DFT results

YTi6Cl16 (P-3m1) was studied in r2SCAN+rVV10, where its formation energy equals -2.00 eV per atom.